Simulation summary

r²SCAN+rVV10 run on Ni2Pt3Co (C2/m, monoclinic), (100) face, 12.9 Å thick layer finished: workfunction = 5.08 eV
r2SCAN run on CoMgK2H6 (P-3m1, trigonal), (11-20) face, 5.7 Å thick layer finished: density of states within about 0.2 eV of the Fermi energy = 0.430 states/eV per atom
HISS run on AuIrY2C (P4/mmm, tetragonal) finished: density of states within about 0.4 eV of the Fermi energy = 0.255 states/eV per atom, Voigt–Reuss–Hill shear modulus = 68.81 GPa, E_VRH = 176.2 GPa, C11 = 224.5 GPa, C12 = 44.97 GPa, C13 = 62.75 GPa
PBEsol run on Cr2YSrO8 (I-4m2, tetragonal), neutral O vacancy (V_O) (site 2 of 2), supercell of 36 atoms finished: mean outward NN displacement Δr around the defect = 0.189 angstrom, greatest distance moved by any host atom = 0.403 angstrom
HSE06 run on Sc4Rh8TlInAl2 (I4/mmm) finished: atomic volume = 15.6 Å^3/atom
PET-MAD-S 1.6 (machine-learned potential) run on rhombohedral molybdenum diboride, Cl atom occupying a B lattice site (Cl_B) (site 2 of 2), 1 in every 16 substituted finished: substitution energy E_sub = 8.27 eV
optB88-vdW run on PtY2Si3 (P6/mmm, hexagonal), Ti atom occupying an Y lattice site (Ti_Y) (next to 12 Si), 1 in every 8 substituted finished: density of states within about 0.4 eV of the Fermi energy = 0.350 states/eV per atom
HSE06 run on Rb3NbSe2Te2 (Fmm2) finished: calculated bandgap energy = 2.17 eV
HSE06+D3(BJ) run on ordered Hf0.5Zr0.5S0.25Se1.75 (P3m1, trigonal), neutral native Hf interstitial (Hf_i), supercell of 48 atoms finished: calculated gap between the highest occupied and lowest unoccupied levels = 0.000 eV
r2SCAN run on CrTl2AgCl6 (C2/m, monoclinic), (010) face, 13.8 Å thick layer finished: EA = 5.13 eV
r2SCAN run on V2Nb3CN4 (P3m1, trigonal), Ta atom occupying a Nb lattice site (Ta_Nb) (site 1 of 3), 1 in every 12 substituted finished: length of lattice vector a = 2.897 angstrom, cell parameter along the c axis = 13.89 angstrom, average bond length at the dopant site (6 nearest neighbors) = 2.196 angstrom, relative change in volume per atom = -0.016 %
EAM (force field) run on D022 Ni3Ta, (100) face, 5.4 Å thick layer finished: surface energy per unit area = 2.14 J/m^2
LDA run on sodium triniobate (Ibam, orthorhombic) (remark: doubtful: it includes the strain energy of another functional's geometry) finished: formation energy = -3.01 eV/atom
r²SCAN+D3(BJ)-ATM run on In3N2P (Cc), As substituting for P, 1 in 6 (remark: doubtful: it includes the strain energy of another functional's geometry) finished: substitution energy E_sub = 0.21 eV
r2SCAN run on GaAl5 (P-3m1) finished: length of lattice vector a = 2.831 angstrom, cell parameter along the c axis = 13.87 angstrom
r2SCAN run on VK2Br6 (C2/m, monoclinic), (110) face, 11.7 Å thick layer finished: surface energy per unit area = 0.08 J/m^2